Simulation summary

Task: estimate the mBJ result for Na3AsSe3 (space group R3c).
Answer: calculated max. energy gap near E_F 2.522 eV and calculated energy of the lowest unoccupied state relative to the highest occupied state 2.522 eV